DFT results

PBEsol predicts that In$_{2}$Al$_{4}$P$_{5}$As in P3m1 has a bulk elastic modulus of 77 GPa.